DFT results

Compound & Symmetry & System & Method & Remark & Result \\
\hline
TaNbP2 & Imm2 & +0.5% uniaxial strain along [010] & PBEsol & - & total energy per atom referenced to zero strain 0.303 meV/atom; uniaxial stress (tension positive) 1.359 GPa \\
SnGe & F-43m & -1.5% biaxial strain in the (110) plane, other dimensions held & PET-OMat-S (machine-learned potential) & - & total energy per atom referenced to zero strain 4.715 meV/atom; mean in-plane stress (negative in compression) -1.764 GPa \\
monoclinic GeNi$_{4}$Si$_{3}$Ti$_{4}$ & #6 & +4.5% shear strain between [010] and [001] & MACE-MPA-0 (machine-learned potential) & - & total energy per atom referenced to zero strain 8.602 meV/atom; τ$_{shear}$ 4.532 GPa \\
tetragonal AsIn$_{2}$P & #122 & +1.5% uniaxial strain along [001] & PET-MAD-S 1.6 (machine-learned potential) & - & total energy per atom referenced to zero strain 1.130 meV/atom; uniaxial stress (tension positive) 0.811 GPa \\
CaCu5-type lanthanum pentanickel & - & +0.8% biaxial strain in the (0001) plane & PET-OMat-S (machine-learned potential) & - & total energy per atom referenced to zero strain 1.251 meV/atom; mean in-plane stress (negative in compression) 1.757 GPa \\
InGa2AlSe6 & R3 & -3% uniaxial strain along [0001], other dimensions held & PET-MAD-S 1.6 (machine-learned potential) & - & total energy per atom referenced to zero strain 7.700 meV/atom; uniaxial stress (tension positive) -3.725 GPa \\
trigonal Mg$_{2}$O$_{3}$Zn & #164 & -0.8% uniaxial strain along [0001] & rigid-ion Morse (force field) & - & total energy per atom referenced to zero strain 0.514 meV/atom; uniaxial stress (tension positive) -2.190 GPa \\
orthorhombic Al$_{4}$NiTi & #38 & +3% shear strain between [100] and [001] & MEAM (force field) & - & total energy per atom referenced to zero strain 2.661 meV/atom; τ$_{shear}$ 1.893 GPa \\
wurtzite indium monoantimonide & - & +2.25% shear strain between [1-100] and [11-20] & LDA & - & total energy per atom referenced to zero strain 1.035 meV/atom; τ$_{shear}$ 0.472 GPa \\
orthorhombic O$_{8}$Si$_{3}$Zr & #42 & +3% biaxial strain in the (100) plane & AM05 & - & total energy per atom referenced to zero strain 14.68 meV/atom; mean in-plane stress (negative in compression) 3.831 GPa \\
orthorhombic Cd$_{2}$Mg$_{2}$S$_{3}$Se & #65 & -1% biaxial strain in the (010) plane & PBE & - & total energy per atom referenced to zero strain 1.945 meV/atom; mean in-plane stress (negative in compression) -1.434 GPa \\
rhombohedral O$_{8}$SiSn$_{3}$ & #148 & +1% biaxial strain in the (0001) plane, other dimensions held & MACE-MPA-0 (machine-learned potential) & - & total energy per atom referenced to zero strain 3.686 meV/atom; mean in-plane stress (negative in compression) 5.540 GPa \\
AuCuSn2 & P3m1 & -1% uniaxial strain along [0001] & r2SCAN & doubtful & total energy per atom referenced to zero strain 1.042 meV/atom \\
alpha-sodium aluminum dioxide & #166 & +1% uniaxial strain along [1-100] & PBEsol & - & total energy per atom referenced to zero strain 0.868 meV/atom; uniaxial stress (tension positive) 2.921 GPa \\
monoclinic As$_{3}$Bi$_{7}$ & #8 & -3% biaxial strain in the (010) plane & PBE & - & total energy per atom referenced to zero strain 11.86 meV/atom; mean in-plane stress (negative in compression) -1.831 GPa \\
monoclinic CoNi$_{3}$Si$_{4}$ & #6 & +3% biaxial strain in the (010) plane, other dimensions held & CHGNet 0.3.0 (machine-learned potential) & doubtful: it relaxed to a cell whose proportions differ from the given one's by over 8% & total energy per atom referenced to zero strain 19.12 meV/atom; mean in-plane stress (negative in compression) 7.854 GPa \\